Calculated properties

Ta4N5 in I4/m, Ga on Ta's site; RPBE on r²SCAN geometries (remark: not checked against measurements); solution energy of Ga relative to bulk Ga and bulk Ta: 3.07 eV
a-In-Zn-O (cation ratio In:Zn = 1:5), O atom (neighbours Zn at 1.89 Å (which has 4 O), Zn at 1.96 Å (4 O), Zn at 2.00 Å (5 O), Zn at 2.18 Å (5 O)), no defects, quench #4, broadening = 1 eV, energy calibrated to expt. ZnO peak; r²SCAN with half a core hole (remark: not checked against measurements; a learned potential made the glass); X-ray absorption cross-section σ at O K-edge peak 1 of 3: 1.01 Mb; O K-edge XANES peak height (absolute cross section, 2nd of 3 peaks): 1.18 Mb; σ_abs at the 3rd of 3 O K-edge peaks: 0.53 Mb
missing O atom near the interface of amorphous HfO2 with amorphous Al2O3, depth in a-Al2O3 = 1.9 Å, relative to interface 1; TASK (remark: one site in one model; a lower structure may be missing; the same calculation in HSE06 missed its lab check); thermodynamic transition level ε(+2/0) relative to the valence band maximum of amorphous HfO2: 3.56 eV
I atom transfer from adsorbed SiFI2 to the Si-terminated Mo5Si3(110) surface, leaving SiFI*; optB88-vdW//rev-vdW-DF2 (remark: not checked against measurements); ΔE_rxn (species adsorbed separately): -0.99 eV
gaseous CrCp, name: (cyclopentadienyl)chromium; CCSD(T)//ωB97X-D3(BJ); electron affinity E(optimized neutral) − E(optimized anion): 0.97 eV
Si, interstitial Co atom, charge 0, spin 1/2, about D3d symmetry, nucleus: Si with 1 Co at 2.33 Å and 4 Si at 2.33 to 2.43 Å, 2.33 Å from the atom with the most spin, mean of 6 alike; DD-PBE0 on HSE06 geometries (remark: not HSE06's ground state; the isotropic part lacks core polarization); isotropic hyperfine constant a(²⁹Si): 9.96 MHz; anisotropic ²⁹Si hyperfine constant b (A∥ = a + 2b): -0.41 MHz
MgO, N atom occupying an O lattice site complexed with an interstitial H atom, charge -1, spin 1/2, about Cs symmetry, nucleus: Mg with 1 H at 1.87 Å and 6 O at 2.07 to 2.19 Å, 1.87 Å from the atom with the most spin; DD-PBE0 on HSE06 geometries (remark: this charge is never the stable one; the isotropic part lacks core polarization); isotropic HFCC of magnesium-25: 2.42 MHz; anisotropic ²⁵Mg hyperfine coupling constant b (A∥ = a + 2b): -0.73 MHz
β-Ga2O3 in C2/m, Pd on Ga's site, charge -1, spin 1, on the Ga site with 6 O at a mean 2.00 Å, about Cs symmetry; hybrid DFT (HSE06); net unpaired spin on all gallium atoms combined: 0.01 electrons; net unpaired spin on all oxygen atoms combined: 0.55 electrons; net unpaired spin on all palladium atoms combined: 1.43 electrons
α-quartz GeO2, Al atom occupying a Ge lattice site complexed with an O vacancy, ground-state structure at each charge state q; DD-r²SCAN (remark: not checked against measurements); algebraically smallest eigenvalue of P_ij, the elastic dipole tensor, in the +1 charge state with E_F at the valence-band edge (positive if the crystal expands): -11.6 eV; intermediate principal value of the elastic dipole tensor (positive = expansive) for charge state +1, Fermi level at the VBM: -0.1 eV; largest elastic dipole eigenvalue at charge +1, Fermi energy at the valence-band maximum (positive if the lattice expands): 5.0 eV
h-BN in P6_3/mmc, C atom occupying a N lattice site complexed with a C atom occupying a N lattice site, at the measured lattice, charge +1, spin 1/2, about C2v symmetry, nucleus: B with 3 N at 1.43 to 1.46 Å, 2.92 Å from the atom with the most spin, mean of 2 alike; hybrid DFT (HSE06) (remark: in a test radical the isotropic part was over 25% off the all-electron value); smallest-magnitude ¹¹B A-tensor principal component: -2.44 MHz; intermediate-magnitude principal value of the ¹¹B hyperfine tensor: -2.81 MHz; largest-magnitude principal value of A(¹¹B): -4.57 MHz; core-polarization contribution to the ¹¹B isotropic hyperfine coupling constant: -0.63 MHz
surface reaction H2O(ads) + O(ads) → 2 OH(ads) on Ir(100); rev-vdW-DF2; d(O–H) at the transition state for the bond being cleaved: 1.22 Å; H–O distance in the transition state, forming bond: 1.22 Å; modulus of the imaginary harmonic frequency of the transition structure on a rigid slab: 901 cm-1; net adsorbate charge at the transition state from Bader analysis: -0.78 e; zero-point vibrational energy correction to the forward reaction barrier: -0.09 eV
interstitial H near the interface of HfO2 on In-terminated InAs(001), 6.2 Å into the InAs from interface 1, the upper cation-terminated (001) face of InAs against HfO2, bonded to 1 As at charge +1, bonded to 1 In at charge -1; TASK (remark: one site in one model; one charge is only metastable; the same calculation in HSE06 missed its lab check); defect transition level (+1/0) above E_V of InAs: 1.17 eV
amorphous HfO2 with 6.7 OH groups/nm², C atom (in C6H16HfN2; bonded to 2 H, N and C; one of 2 alike) of the adsorbed product of the step O-H* + O-Hf(NEtMe)3* → (O)2Hf(NEtMe)2* + HNEtMe (earlier: Hf(NEtMe)4 binds at O-H and loses NEtMe as HNEtMe), 0.84 nm⁻² coverage; r²SCAN ΔSCF on r²SCAN+rVV10 geometries (remark: its lab check passed, but had no case like this; one small patch, and a learned potential made the glass; the product may have lower forms); C 1s BE (vs. E_vac of the adsorbate-free surface, one-point calibration to experiment): 290.11 eV
dangling bond on Si bonded to two O and one Ge, near the interface between SiO2 and the underlying Ge(001), 1.1 Å into the amorphous SiO2 from interface 2, total charge 0, reaction: Si• + HF → Si-F + H; HISS (remark: one path at one site in one model; not checked against measurements); asymptotic reaction energy (separated reactants to separated products): -0.65 eV
aqueous species Ag(C5H7O2)(OH)⁻, linear, singlet, ligand bound by 1 C; ligand, in any protonation state: acetylacetonate; B3LYP-D4/C-PCM with no outer waters; O–H distance for the bond involving the most positive hydrogen atom: 0.969 Å; zero-point vibrational energy: 319.1 kJ/mol; coordination number of Ag: 2
zincblende SiGe in F-43m, Sn atom occupying a Ge lattice site complexed with an interstitial F atom, an ordered alloy, charge -1, C3v symmetry, local vibrational mode: the 2nd highest of 3, in a phonon gap; DFT (r2SCAN) (remark: may depend on the cell's size and k-points); proportion of the vibrational mode's kinetic energy localised on the fluorine of the defect: 0.41; mode KE fraction on one Si (1.80 Å from defect F): 0.39; fractional contribution to the mode kinetic energy from a Sn atom in the neighbourhood of the defect: 0.08; vibration angle of the defect's F atom from a ⟨111⟩ direction: 3 degrees
cubic Au in Fm-3m, interstitial C atom, lowest-energy site, C coordinated by 4 Au; DFT (r2SCAN); minimum C-Au distance: 2.03 Å; separation of the carbon atom from the closest ideal C-neighboring gold lattice site: 1.78 Å
the aqueous cleavage of the Al-N bond of Al(OH)F(H2O)-NHAl(OH)2(H2O) (a cluster model of AlN) by HF2⁻, 3 further explicit waters, etchant at 1 mol/L, a path on which the metal first binds the new group; PBE0-D3(BJ)/SMD//B3LYP-D4 (remark: this method missed its lab check; no saddle was found, so a constrained structure stands in for it; includes the metal's uptake of water; the metal may hold too few waters; forms with a further bridge, which can be much lower, were left out); G(TS3, Al-N breaking) − ΣG(isolated reactants) at 25 °C: -17.9 kJ/mol
4H-SiC in P6_3mc, Hg atom occupying a Si lattice site, 4H polytype, charge +1, spin 3/2, on the hexagonal site of Si, about C3v symmetry, nucleus: Hg with 4 C at 2.18 to 2.19 Å, part of the defect, 2.18 Å from the atom with the most spin; r²SCAN on HSE06 geometries; net spin within the atom's Voronoi cell: 0.287 electrons
a-In-Zn-O (cation ratio In:Zn = 1:3), O atom (bonded to 1 In and 3 Zn; 3.52 Å from the defect) at an O vacancy with one H 4.1 Å away (charge -1; as H on metal; the missing O was bonded to 1 In and 3 Zn; the metals nearest to the vacant site are In at 1.4 Å, Zn at 1.8 Å, Zn at 2.1 Å, Zn at 2.7 Å and Zn at 3.3 Å); DFT (r2SCAN) (remark: such values missed their lab check; a learned potential made the glass; it may ionize in a larger cell; metals trap two of the electrons, and in HSE06 such forms are almost never as stable as charge +1; the sign means little, as η is near 1); oxygen-17 quadrupolar coupling C_Q: -2.29 MHz; electric-field-gradient (EFG) asymmetry η: 0.96
cubic NiSi2 in Fm-3m, In diffusing by the vacancy mechanism, substitutional on the Si site, paired with V_Si; RPBE on r²SCAN geometries (remark: the same calculation in r2SCAN missed its lab check; an upper bound); activation energy for diffusion with a frozen-in vacancy concentration: 1.04 eV
180° domain wall on (010) in polar orthorhombic (Pca21) ZrO2, with the tetragonal pattern reversed and the polar layers in register, which is locally Pbca; r²SCAN+rVV10; mean bond length about Zr atoms at the energy maximum along the wall-migration path: 2.196 Å
bare (001) surface of C54-TiSi2, Cl atom (bonded to Mo, and to Ti of the surface; one of 3 alike) of intact adsorbed MoOCl4, 0.64 nm⁻² coverage; r²SCAN+rVV10 (remark: the thin slab distorts; the surface is metastable, as it has a lower form; partly dissociated, with a bond stretched by over 18%; at best metastable, as a reacted form is lower); Cl-Mo bond distance: 2.67 Å; adsorbate–substrate bond distance d(Cl–Ti): 2.57 Å; height above the topmost non-hydrogen atom of the adsorbate-free surface: 2.2 Å
AlN, layered hexagonal, buckling suppressed by constraint, cation-site dopants Zn (16.7%) and Hf (16.7%), epitaxially strained to the (0001) plane of the wurtzite phase at 0% biaxial strain, single Al32Zn8Hf8N48 SQS; HSE06 on r²SCAN+rVV10 geometries (remark: not checked against measurements); total energy difference with respect to the wurtzite-phase film: 321.4 meV per formula unit